{"formula": "RuCp2 adsorbed on fluorinated α-Al2O3(1-102), with 8.2 terminal F and 8.2 bridging F per nm²", "case": "coverage 0.82 per nm², intact", "xc": "RPBE-D3//r2SCAN+rVV10", "remark": "not checked against measurements; the clean slab may have lower forms; the surface is metastable, as it has a lower form; a bond of the surface opens", "adsorption energy, negative when adsorption is favourable [eV]": -2.49}
{"formula": "Ga2O3 (amorphous)", "case": "Ga atom (with a share of the trapped electrons; neighbours O at 1.87, 1.90 and 1.97 Å; nearest metal Ga at 2.49 Å; 1.63 Å from the defect) at an O vacancy (charge 0; the missing O was bonded to 2 Ga; nearest metals Ga at 1.4 Å, Ga at 1.6 Å, Ga at 2.7 Å, Ga at 3.6 Å and Ga at 3.6 Å)", "xc": "r2SCAN", "remark": "a learned potential made the glass", "defect-induced increase in the s-electron population of the atom's sphere": 0.09}
{"formula": "cubic lanthanum oxide", "case": "interstitial silicon", "xc": "DD-RSH-CAM", "remark": "this charge state isn't settled", "closest silicon–oxygen distance, charge state +4 [Å]": 1.62, "closest silicon–oxygen distance, charge state +3 [Å]": 1.61, "closest silicon–oxygen distance, charge state +2 [Å]": 1.67, "closest silicon–oxygen distance, charge state 0 [Å]": 1.72}
{"formula": "4H-silicon carbide", "case": "silicon monovacancy complexed with interstitial hydrogen, lowest-energy configuration for each charge state", "xc": "r2SCAN", "remark": "not checked against measurements", "relaxation volume for q = -2, EF at the VBM [Å^3]": 3.8, "V_rel (q = -2, EF = CBM) [Å^3]": 3.1, "slope of defect formation energy vs. (001) biaxial tensile strain, charge state -2, Fermi level at VBM [meV/%]": -13, "rate of change of the formation energy with uniaxial-stress tensile strain along [100], q = -2, Fermi energy at the valence band edge, lowest value over orientations [meV/%]": -21, "upper limit over orientations of the formation energy vs. tensile strain slope, uniaxial stress along [100], charge -2, Fermi energy at the valence band edge [meV/%]": 15}
{"formula": "orthorhombic hafnium oxide (HfO2)", "sg": "Pca21", "case": "interstitial iron, under the most favourable growth conditions for the dopant, Δμ_Fe = 0 eV relative to the elemental phase", "xc": "r2SCAN with HSE06 band edges", "remark": "a lower state may be missing; not checked against measurements", "formation energy in the +4 charge state with the Fermi level at the valence band maximum [eV]": -5.77, "formation energy in the +3 charge state with the Fermi level at the valence band maximum [eV]": -4.61, "formation energy in the +2 charge state with the Fermi level at the valence band maximum [eV]": -2.44, "formation energy in the +1 charge state with the Fermi level at the valence band maximum [eV]": 0.77, "formation energy in the 0 charge state with the Fermi level at the valence band maximum [eV]": 5.05, "formation energy in the -1 charge state with the Fermi level at the valence band maximum [eV]": 9.48}
{"formula": "HfH3F + BH3 → HfH4 + BH2F (gas-phase ligand exchange)", "xc": "ωB97M-V//ωB97X-D3(BJ)", "remark": "not checked against measurements", "ΔH of reaction at 298 K [kJ mol⁻¹]": 103.2, "Gibbs free energy change for the reaction at 100 °C and 1 bar [kJ mol⁻¹]": 103.3, "Gibbs free energy change for the reaction at 200 °C and 1 bar [kJ mol⁻¹]": 103.4, "Gibbs free energy change for the reaction at 300 °C and 1 bar [kJ mol⁻¹]": 103.6, "Gibbs free energy change for the reaction at 400 °C and 1 bar [kJ mol⁻¹]": 103.8}
{"formula": "adsorbed Al(C2H5)3 on the aluminum-terminated (100) surface of RuAl already bearing 7.4 CO per square nanometer", "case": "supercell area of 1.07 nm²", "xc": "optB88-vdW//rev-vdW-DF2", "remark": "the same calculation in rev-vdW-DF2 missed its lab check on clean surfaces; the layer rearranges into a lower form than its reference; it binds differently on the clean surface", "change in adsorbate binding energy from the clean surface (positive = weakened, negative = strengthened) [eV]": 0.32}
{"formula": "otherwise clean InAs(110)", "case": "reaction C2H5* → H* + C2H4(g) (β-hydride elimination; the group's β H atom goes to a surface As atom that is three or more bonds from its site) at two bonded surface atoms (In-C2H5 and bare As), 1.57 nm² cell", "xc": "r2SCAN+rVV10", "remark": "the initial surface has a lower form", "change in the reaction energy on including ZPE, with the products fully separated [eV]": -0.15}